Computed values

- clean Mo(110) surface, surface Mo atom (bonded to 10 Mo, and to 2 C and O of the adsorbate; 0.1 Å above the adsorbate-free surface's top heavy atom) beside intact adsorbed Ru(acac)3, at a coverage of 0.65/nm²: PBEsol ΔSCF on r²SCAN+rVV10 geometries (remark: its lab check passed, but had no case like this; partly dissociated, with a bond stretched by over 18%; at best metastable, as a reacted form is lower) core-level Mo 3d5/2 binding energy (from the Fermi level, calibrated to one measured line) 227.83 eV, core-level Mo 3d5/2 binding-energy shift (relative to the substrate's own line) -0.07 eV